B3LYP-D4/C-PCM gives the second transition state in the aqueous cleavage of the B-O bond of B(OH)2-OPO(OH)2 (a cluster model of borophosphosilicate glass) by HF2⁻ (3 further explicit waters, etchant at 1 mol/L, associative path; at this point: B-O breaks) a B-O bond distance (bond to the leaving group) of 2.104 Å and an absolute value of the imaginary frequency of 129 1/cm.

B3LYP-D4/C-PCM gives the second transition state in the aqueous cleavage of the B-O bond of [B(OH)2(OOH)-OH]⁻ by H2O2 (keeping its O-O bond) (3 further explicit waters, etchant at 1 mol/L, dissociative path; at this point: B-O forms) a B-O bond distance (bond to the leaving group) of 3.634 Å, an absolute value of the imaginary frequency of 151 1/cm, a length of the forming B–O bond of 2.278 Å and an angle between the forming bond and the leaving-group bond of 44 degrees.

B3LYP-D4/C-PCM predicts that the first transition state in the aqueous cleavage of the B-O bond of [B(OH)3-OSiH3]⁻ (a cluster model of borosilicate glass) by OH⁻ (3 further explicit waters, etchant at 1 mol/L, dissociative path; at this point: B-O breaks) (remark: continuum solvation is poor at so high a charge) has a B-O bond distance (bond to the leaving group) of 2.055 Å and an absolute value of the imaginary frequency of 259 1/cm.

ωB97X-D3(BJ) predicts that gaseous B(OH)2⁻ (singlet, anion of: dihydroxoboron) has a boron–oxygen distance (centre to ligand) of 1.414 Å and an O–B–O interatomic angle of 108 degrees.

B3LYP-D4/C-PCM predicts that the first transition state in the aqueous cleavage of the B-O bond of B(OH)2-OPO(OH)2 (a cluster model of borophosphosilicate glass) by water (helped by H3PO4) (3 further explicit waters, etchant at 1 mol/L, associative path; at this point: B-O forms) has a B-O bond distance (bond to the leaving group) of 1.433 Å, an absolute value of the imaginary frequency of 210 1/cm, a length of the forming B–O bond of 1.988 Å and an angle between the forming bond and the leaving-group bond of 94 degrees.